Computed values

TiN (Fm-3m), dissolved Ga, rich limits set by the pure elements or spontaneous vacancies, ignoring other compounds
functional: RPBE on r2SCAN geometries
remark: not checked against measurements
Q_int (equilibrium, Ti-rich, from the most stable site): 8.07 eV
Q_int (equilibrium, N-rich, from the most stable site): 9.83 eV

HfC (hafnium carbide) (Fm-3m), Au impurity, rich limits from the elemental reference phases or the onset of spontaneous vacancy formation, neglecting secondary compound phases
functional: r2SCAN
remark: not checked against measurements
Q_int (equilibrium, Hf-rich, from the most stable site): 7.98 eV
Q_int (equilibrium, C-rich, from the most stable site): 6.54 eV

MoN (molybdenum mononitride) (Pnma), Ga impurity, rich limits from the elemental reference phases or the onset of spontaneous vacancy formation, neglecting secondary compound phases
functional: r2SCAN
remark: not checked against measurements; the perfect host can distort, which makes this less sure; this route is in doubt
Q_int (equilibrium, Mo-rich, from the most stable site): 7.82 eV
Q_int (equilibrium, N-rich, from the most stable site): 8.85 eV

Ni3Si (Pm-3m), dissolved W, rich limits set by the pure elements or spontaneous vacancies, ignoring other compounds
functional: RPBE on r2SCAN geometries
remark: not checked against measurements
Q_int (equilibrium, Ni-rich, from the most stable site): 6.02 eV
Q_int (equilibrium, Si-rich, from the most stable site): 4.80 eV

MoP (molybdenum phosphide) (P-6m2), Li impurity, rich limits from the elemental reference phases or the onset of spontaneous vacancy formation, neglecting secondary compound phases
functional: RPBE on r2SCAN geometries
remark: not checked against measurements
Q_int (equilibrium, Mo-rich, from the most stable site): 2.94 eV
Q_int (equilibrium, P-rich, from the most stable site): 4.19 eV

TaN (tantalum nitride) (P-62m), Al impurity, rich limits from the elemental reference phases or the onset of spontaneous vacancy formation, neglecting secondary compound phases
functional: optB86b-vdW on r2SCAN geometries
remark: not checked against measurements; may not be converged with the cell's size; this route is in doubt
Q_int (equilibrium, Ta-rich, from the most stable site): 8.19 eV
Q_int (equilibrium, N-rich, from the most stable site): 10.87 eV

TaC (tantalum carbide) (Fm-3m), Cd impurity, rich limits from the elemental reference phases or the onset of spontaneous vacancy formation, neglecting secondary compound phases
functional: r2SCAN
remark: not checked against measurements
Q_int (equilibrium, Ta-rich, from the most stable site): 10.78 eV
Q_int (equilibrium, C-rich, from the most stable site): 11.41 eV

TiSi (titanium monosilicide) (Pnma), Os impurity, rich limits from the elemental reference phases or the onset of spontaneous vacancy formation, neglecting secondary compound phases
functional: optB86b-vdW on r2SCAN geometries
remark: not checked against measurements
Q_int (equilibrium, Ti-rich, from the most stable site): 5.29 eV
Q_int (equilibrium, Si-rich, from the most stable site): 4.92 eV